Calculations on the reaction HfCl4 → HfCl3* + Cl* at a full inhibitor layer of aniline (bound by aniline → C6H6N* + H*; 1.4 per nm²) on amorphous SiO₂ dried to 1.4 free OH per nm², with strained Si atoms exposed (1.45 nm² surface unit cell, gas-phase pressure of 10 Pa) with transition-state theory on optB88-vdW//r²SCAN+rVV10 (remark: not checked against measurements; an unconfirmed saddle; one patch of a glass that a learned potential made; the slab has a lower form; with estimated vibrations) yield a log10 k_fwd (k_fwd in s⁻¹, adsorbed reactant) at 250 °C of 1.3.